Task: estimate the B2GP-PLYP-D3(BJ)//ωB97X-D3(BJ) result for Cl atom elimination from InHFCl upon gas-phase electron capture to leave the InHF⁻ anion (remark: not checked against measurements).
Answer: thermochemical onset at 0 K 1.88 eV

Q: What does PBE0-D3(BJ) on r²SCAN+rVV10 geometries give for one HF molecule in Si42C10O64 model of amorphous silicon oxycarbide containing 9 at.% carbon and no hydrogen (in the ring of 10 Si, 1 C and 9 O forming one cell's limiting constriction, whose centre lies 2.41 Å from the nearest atom of the undistorted network, shortest contact 1.63 Å for H···O) (remark: not checked against measurements; the glass is a bond-switching model; for the intact gas, which may also react with the glass; one of the path's saddles is unconfirmed, so the barrier may be too low)?
A: The permeation barrier (highest point on the lowest-barrier path through the glass, relative to the free gas) is -0.09 eV and the overall diffusion barrier along the optimal minimum-energy path (MEP) through the glass, referenced to the lowest-energy site is 0.34 eV.

Q: What does rev-vdW-DF2 give for an adlayer of EtCp on Al/Ir-terminated IrAl(110) (1.79 nm² cell) (remark: not checked against measurements)?
A: The average formation energy per adsorbed species at 0.6 per square nanometre, relative to CH4 and H2 in the gas phase is 5.65 eV, the average formation energy per adsorbed species at 1.1 per square nanometre, relative to CH4 and H2 in the gas phase is 5.68 eV, the average formation energy per adsorbed species at 1.7 per square nanometre, relative to CH4 and H2 in the gas phase is 5.73 eV, the average formation energy per adsorbed species at 2.2 per square nanometre, relative to CH4 and H2 in the gas phase is 5.77 eV, the average formation energy per adsorbed species at 2.8 per square nanometre, relative to CH4 and H2 in the gas phase is 6.00 eV and the average formation energy per adsorbed species at 3.9 per square nanometre, relative to CH4 and H2 in the gas phase is 6.26 eV.

Task: estimate the LAK ΔSCF on r²SCAN geometries result for an In atom (with a share of the trapped electrons; neighbours O at 2.14, 2.18, 2.18 and 2.35 Å; nearest metal In at 2.80 Å; 4.04 Å from the defect) at interstitial H (charge -1; as a hydroxyl; nearest metals In at 2.6 Å, In at 2.7 Å, Zn at 2.8 Å, Ga at 2.8 Å and Zn at 3.2 Å) in a-In–Ga–Zn–O with cation ratio In:Ga:Zn = 2:1:1 (remark: not checked against measurements; a learned potential made the glass; it may ionize in a larger cell; metals trap two of the electrons, and in HSE06 such forms are almost never as stable as charge +1; without the cell's charged background, about 0.2 eV higher per unit of positive charge).
Answer: EB(In 3d) − ⟨EB(In 3d, defect-free film)⟩ -0.78 eV

Q: What does TASK give for interstitial O near the interface of amorphous SiO2 on amorphous InGaZnO4 (1.7 Å into the amorphous InGaZnO4 from interface 2, bonded to 1 O at charge +2, bonded to 1 Ga + 1 In + 1 Zn at charge -2) (remark: one site in one model; shallow levels aren't counted)?
A: The stable charge state q at EF = EV (amorphous InGaZnO4) is 1 e and the stable charge state at the CBM of amorphous InGaZnO4 is -2 e.

Task: estimate the DD-r²SCAN result for P_Si-V_C in 4H-SiC (minimum-energy configuration at every charge state) (remark: not checked against measurements).
Answer: algebraically smallest eigenvalue of Pij, the elastic dipole tensor, in the +1 charge state with EF at the valence-band edge (positive if the crystal expands) -10.8 eV, middle principal elastic dipole moment at charge +1, Fermi level at VBM (sign convention: positive expands the crystal) -10.8 eV and highest principal component of the elastic dipole tensor, P_max (charge state +1, Fermi level at the valence band maximum, positive for expansion of the host) 12.7 eV

Task: estimate the RPBE//rev-vdW-DF2 result for SiCl3CH3* dissociation into SiCl2CH3* and Cl* on the Si-terminated C49-TiSi2(021) surface (a < c < b) (remark: the reactant is unbound in this method, so this means little).
Answer: ETS − EIS, with the adsorbed reactant as initial state 1.29 eV

Task: estimate the HSE06 ΔSCF on r²SCAN+rVV10 geometries result for an N atom (in N2O; bonded to N and O) of reacted N2O (turned into CH3N2O (with CH3 from the slab, on Si)) on α-cristobalite SiO2(101) surface with 2.4 OSi(CH3)3 and 2.4 OH groups per nm² (adsorbed at an areal density of 0.61/nm²) (remark: its lab check passed, but had no case like this; one of several forms of this termination; other products may be lower).
Answer: N 1s BE (vs. E_vac of the adsorbate-free surface, one-point calibration to experiment) 407.02 eV

Task: estimate the one-shot HSE06 on r²SCAN+rVV10 orbitals and geometries result for a free-standing (110) film of 8 cation layers cut from polar orthorhombic (Pca21) ZrO2 (polar axis c, with 3 × (O replaced by NH) on each face per 37 Å² cell) (remark: not checked against measurements).
Answer: surface energy per unit area (mean of both faces, relative to the crystal and free NH3 and H2O at 0 K) 2.83 J/m², relative energy (references: monoclinic P21/c bulk, free NH3 and free H2O, 0 K) 883.2 meV per cation, polymorph energy of the bulk from which the slab was cut, measured from the monoclinic (P21/c) bulk 62.4 meV per cation and reaction energy relative to the bare film per O replaced by NH, with NH3 consumed and H2O released (negative if favorable) 1.005 eV

Task: estimate the a collision-limit estimate on ωB97M-V//PBE0-D3(BJ) result for the gas-phase reaction RuF6 → RuF5 + F (remark: not checked against measurements).
Answer: log10(k∞,max/s⁻¹) at 200 °C 0.9, log10(k∞,max/s⁻¹) at 300 °C 3.7 and log10(k∞,max/s⁻¹) at 400 °C 5.8

Q: What does ωB97M-V without VV10//ωB97X-D3(BJ) give for gaseous NiHCl (name: chlorohydridonickel)?
A: The total dipole moment is 2.38 D.

Q: What does LAK on r²SCAN geometries give for a Ga atom (bonded to 4 O; 3.97 Å from the defect) at an O vacancy holding one H (charge -1; as H on metal; the missing O was bonded to 3 In and 1 Ga; nearest metals Ga at 2.3 Å, In at 2.3 Å, In at 2.4 Å, In at 2.5 Å and Zn at 3.1 Å) in amorphous In-Ga-Zn oxide (In:Ga:Zn = 1:2:1) (remark: such values missed their lab check; a learned potential made the glass; it may ionize in a larger cell; metals trap two of the electrons, and in HSE06 such forms are almost never as stable as charge +1; includes a lasting rearrangement of the glass; the sign means little, as η is near 1)?
A: The ⁷¹Ga quadrupolar coupling constant C_Q is 12.7 MHz.

Task: estimate the rev-vdW-DF2 result for TiN adsorbed on N/Ti-terminated TiN(100) (remark: this method missed its lab check).
Answer: formation energy, ΔE_form, using solid Ti, NH3 gas and H2 gas as references 1.05 eV

Q: What does PBEsol ΔSCF on r²SCAN geometries give for a Mo atom (bonded to 2 O at 2.19 to 2.20 Å and 7 Mo at 2.54 to 3.10 Å; in the electrode's outer plane) in a stack of Mo(110)/amorphous Al2O3/Mo(110) with an excess of 6.2 O atoms nm⁻² (remark: atoms' shifts narrowly missed their lab check; one small model of the interface; the stack has a lower, rebuilt form)?
A: The binding energy of the molybdenum 3d5/2 core level from the Fermi energy, calibrated using one experimental line is 228.14 eV, the shift in Mo 3d binding energy from its average over the electrode's interior molybdenum atoms is 0.01 eV, the initial-state shift ΔEB of the Mo 3d level relative to its mean in the interior of the electrode is 0.13 eV and the Mo 3d final-state shift (screening part only) relative to the electrode-interior mean is -0.12 eV.

Task: estimate the r²SCAN with HSE06 band edges result for Cu_Be in wurtzite BeO (P63mc) (remark: such peaks were too low in GaN; this method missed its lab check on levels).
Answer: luminescence band maximum for radiative capture of an electron by the defect with charge 0 4.30 eV

Q: What does transition-state theory with Eckart tunneling on PBE0-D3(BJ)//ωB97X-D3(BJ) give for the gas-phase protolysis MoO2Cl2 + CH3CH(CH3)OH → MoO2(CH3CH(CH3)O)Cl + HCl (remark: the same calculation in ωB97M-V missed its lab check on rates)?
A: The log₁₀ of the second-order rate constant (cm³ molecule⁻¹ s⁻¹) in the infinite-pressure limit at 100 °C is -17.6, the log₁₀ of the second-order rate constant (cm³ molecule⁻¹ s⁻¹) in the infinite-pressure limit at 200 °C is -17.2, the log₁₀ of the second-order rate constant (cm³ molecule⁻¹ s⁻¹) in the infinite-pressure limit at 300 °C is -16.8 and the log₁₀ of the second-order rate constant (cm³ molecule⁻¹ s⁻¹) in the infinite-pressure limit at 400 °C is -16.6.

Task: estimate the PBE0-D3(BJ) result for the gas-phase reaction SnH3(NEt2) → SnH2 + HNEt2.
Answer: modulus of the imaginary harmonic frequency of the transition structure 1330 cm^-1, internuclear distance of the partially broken Sn-H bond in the activated complex 1.773 Å, internuclear distance of the partially broken Sn-N bond in the activated complex 2.178 Å and forming N-H bond length in the transition state 1.636 Å

Task: estimate the HSE06 on r²SCAN geometries result for an O atom (bonded to 2 In, 1 Ga and 1 Zn; 2.94 Å from the defect) at an O vacancy holding one H (charge -1; as H on metal; the missing O was bonded to 2 In, 1 Ga and 1 Zn; nearest metals In at 2.1 Å, Ga at 2.1 Å, Zn at 2.2 Å, In at 2.3 Å and Zn at 3.3 Å) in InGaZnO4 in the amorphous phase (remark: such values missed their lab check; a learned potential made the glass; it may ionize in a larger cell; metals trap two of the electrons, and in HSE06 such forms are almost never as stable as charge +1).
Answer: nuclear quadrupole coupling constant C_Q of ¹⁷O 2.25 MHz

Task: estimate the ωB97M-V/SMD//B3LYP-D4 with 12 explicit outer waters result for the [Fe(C4H5NO2)(OH)(H2O)4]2+ cation in aqueous media (octahedral, sextet, ligand bound by 1 carbonyl O, protonated at amide N; ligand, in any protonation state: succinimidate).
Answer: net IAO charge on the outer-sphere waters 0.58 e

Q: What does DFT-HSE06 give for wurtzite GaN with 25% Sr and 25% Ge on the cation sublattice (zero pressure, one Ga24Sr12Ge12N48 SQS) (remark: not checked against measurements)?
A: The longitudinal wave velocity along the c axis at constant electric displacement is 6.54 km/s.

Task: estimate the LAK on r²SCAN geometries result for an H atom (neighbours Zn at 1.62 Å (which has 3 O), Zn at 1.71 Å (3 O); nearest O at 2.58 and 2.71 Å) at an O vacancy holding one H (charge 0; as H on metal; the missing O was bonded to 2 In and 2 Zn; nearest metals Zn at 1.9 Å, In at 2.0 Å, Zn at 2.0 Å, In at 2.5 Å and In at 3.5 Å) in a-In–Ga–Zn–O with cation ratio In:Ga:Zn = 2:1:3 (remark: a learned potential made the glass; it may ionize in a larger cell; this form is never the stable one in HSE06).
Answer: s-like net spin within the atom's PAW radius 0.018 electrons

Task: estimate the DFT-r2SCAN result for La-doped ZnO (P63mc, 2.78% of Zn sites substituted, 1.2×10²¹ cm⁻³) (periodically repeated neutral dopants, lattice constants fixed at the undoped r2SCAN values, no SOC) (remark: not checked against measurements).
Answer: rigid-band EF − E_CBM of the pure host at equal electron concentration 1.216 eV and rigid-band DOS at EF of the host at the same n-type carrier concentration 2e+21 per eV per cm³

Task: estimate the scalar-relativistic r²SCAN result for an isolated Rb⁰–Mo⁰ atom pair (lowest electronic state found, head-on collision, vs. center-of-mass energy) (remark: not checked against measurements).
Answer: closest-approach distance at 1 eV 2.417 Å, closest-approach distance at 3 eV 2.105 Å, closest-approach distance at 10 eV 1.758 Å, closest-approach distance at 30 eV 1.466 Å, closest-approach distance at 100 eV 1.164 Å and closest-approach distance at 300 eV 0.907 Å

Task: estimate the rev-vdW-DF2 result for the adsorbed Sn atom on suspended monolayer SnS with the puckered, black-phosphorus-like structure (remark: such values missed their lab check).
Answer: (+2/+1) defect level above the top of the valence band 0.53 eV, (+2/+1) defect level below the bottom of the conduction band 0.97 eV, vacuum-referenced (+2/+1) charge transition level -4.26 eV, (+1/0) defect level above the top of the valence band 0.72 eV, (+1/0) defect level below the bottom of the conduction band 0.79 eV and vacuum-referenced (+1/0) charge transition level -4.07 eV